DFT (r2SCAN) gives an O atom (bonded to 1 In, 1 Ga and 3 Zn; 2.61 Å from the defect) at an O vacancy holding two H (charge 0; as two H on metals; the missing O was bonded to 1 Ga and 3 Zn; nearest metals Zn at 1.7 Å, Zn at 1.9 Å, Zn at 2.5 Å, Ga at 3.1 Å and In at 3.4 Å) in amorphous InGaZnO<sub>4</sub> (a-InGaZnO<sub>4</sub>) (remark: not checked against measurements; a learned potential made the glass; with the core hole its sign may differ) an initial-state chemical shift of the O 1s binding energy from its mean in the defect-free film of -0.12 eV and an O 1s binding energy shift in the initial-state approximation, relative to the same atom without the defect of -0.34 eV.
r²SCAN+rVV10 gives a 5-layer stack of BN in Ab Ca Ab Bc Cb stacking (registry given bottom first, anions in caps) an in-plane lattice constant held at the single-layer value of 2.498 angstrom.
LDA + Kubo-Greenwood on PBEsol geometries predicts that amorphous Mo65O35 (melt-quenched, atoms at rest) (remark: the same calculation in r2SCAN missed its lab check on glasses; a learned potential made the glass) has a residual resistivity of 206 μΩ·cm.
transition-state theory on rev-vdW-DF2//r²SCAN+rVV10 predicts that the reaction CH3* + H* → CH4(g) (recombinative desorption) at two neighbouring rebonded atoms at a step's foot (Si-CH3 and Si-H) on otherwise clean Si(001)-2×1 with rebonded SB steps (4.73 nm² cell) (remark: r2SCAN+rVV10 missed its lab check on barriers; a structure isn't fully relaxed; its electronic state is in doubt; the steps were kept buckled, though a level form with spins is lower in some methods) has a log10 of the rate coefficient for crossing the barrier, in s⁻¹, at 400 °C of -7.3, a log10 of the rate coefficient for crossing the barrier, in s⁻¹, at 600 °C of -2.6, a log10 of the rate coefficient for crossing the barrier, in s⁻¹, at 800 °C of 0.4 and a log10 of the rate coefficient for crossing the barrier, in s⁻¹, at 1000 °C of 2.5.
scalar-relativistic MP2 predicts that an isolated pair of neutral Te and Hg atoms (lowest electronic state found, head-on collision, by centre-of-mass energy) (remark: not checked against measurements) has a r<sub>min</sub>(E = 1 eV) of 2.161 angstrom, a r<sub>min</sub>(E = 3 eV) of 2.012 angstrom, a r<sub>min</sub>(E = 10 eV) of 1.792 angstrom, a r<sub>min</sub>(E = 30 eV) of 1.556 angstrom, a r<sub>min</sub>(E = 100 eV) of 1.283 angstrom and a r<sub>min</sub>(E = 300 eV) of 1.038 angstrom.
rev-vdW-DF2 with HSE06 band edges gives As on Y's site in YAG (Y3Al5O12) [Ia-3d] (with the pure elements as reservoirs) (remark: not checked against measurements) a formation energy with the Fermi level at midgap of 7.86 eV and an equilibrium charge state for a mid-gap Fermi level of 0.00 e.
HSE06 on r²SCAN geometries predicts that a Zn atom (bonded to 4 O; 2.83 Å from the defect) at interstitial H (charge +1; as a hydroxyl; nearest metals Zn at 2.3 Å, Ga at 2.4 Å, Zn at 2.6 Å, Zn at 2.8 Å and Ga at 3.1 Å) in amorphous gallium zinc oxide with an atomic Ga:Zn ratio of 2:1 (remark: such values missed their lab check; a learned potential made the glass) has a ⁶⁷Zn quadrupole coupling C_Q (eQV_zz/h) of -15.6 MHz.
rev-vdW-DF2//r²SCAN+rVV10 gives the etch step (*O)2SiF(OH) + HF(g) + H2O(g) → (*O)SiF2(OH) + *OH + H2O(g) (HF breaking the Si-O back bond, with H2O as the proton's relay) on amorphous SiO2 with 4.1 OH per nm² (at a site where one Si atom starts bonded to F at 1.59, O at 1.59, O at 1.61, O at 1.63 Å, 1.45 nm² cell) (remark: not checked against measurements; a better way to the gas may need less; one patch of a glass that a learned potential made; one site of one small amorphous model; the reference surface relaxed to a lower form; the surface is metastable, as it has a lower form) a reaction energy of the product desorption step of 0.66 eV.